DFT results

TlNaRb2Br4 (#10) was studied in r2SCAN+rVV10, where its mh at 9° to [001] equals 1.1 mₑ, its hole effective mass along b equals 3.0 mₑ and its effective mass of holes at 9° to the bc-plane normal equals 3.9 mₑ.
Within r2SCAN+rVV10, ordered CsI0.2Br0.8 (#71) is found to have a formation energy from the elements of -1.96 eV atom⁻¹.